Gd4As3 (I-43d), (211) surface
functional: r²SCAN
remark: on the second side of (211), next to Gd
barrier to splitting adsorbed H2 in r2SCAN: 0.26 eV
barrier to splitting gaseous H2 in r2SCAN: 0.076 eV
energy of H2's fragments side by side in r2SCAN: -1.57 eV
transition-state energy for splitting H2 in r2SCAN: 0.08 eV